alpha-Rh₂As
functional: DFT (r2SCAN)
average energy of the filled Rh d states: -2.62 eV

TaRhSb (Pnma)
functional: DFT (r2SCAN)
average energy of the filled Rh d states: -3.23 eV